DFT results

At the r2SCAN level, HgMo6S8 (R-3) shows a volume of 18.7 Å³ per atom.
At the r2SCAN+rVV10 level, Cs₄H₂S₂Se (No. 139) shows a volume of 33.4 Å³ per atom.
At the r2SCAN level, PdRu₂Sc₄Sn (No. 166) shows a volume of 18.0 Å³ per atom.
At the r2SCAN level, AgGa₃Mg₂ (No. 69) shows a volume of 18.1 Å³ per atom.
According to r2SCAN+rVV10, CeCl₆Cs₂Hg (No. 59) has a volume of 38.5 Å³ per atom.
According to r2SCAN, AgGeY₂ (No. 11) has a volume of 24.0 Å³ per atom.
At the r2SCAN level, Fe2Pt9Au (P4/mmm) shows a volume of 15.1 Å³ per atom.
At the r2SCAN level, AuCa₂Zn₃ (No. 8) shows a volume of 20.9 Å³ per atom.
According to r2SCAN, Sr4Ga2O7 (P21/c) has a volume of 15.4 Å³ per atom.
According to r2SCAN+rVV10, Bi₂Ca₄N (No. 139) has a volume of 26.6 Å³ per atom.
According to r2SCAN, Y2NiAs2 (P63/mmc) has a volume of 20.6 Å³ per atom.
At the r2SCAN level, Mg2Ag2Ga (C2/m) shows a volume of 18.1 Å³ per atom.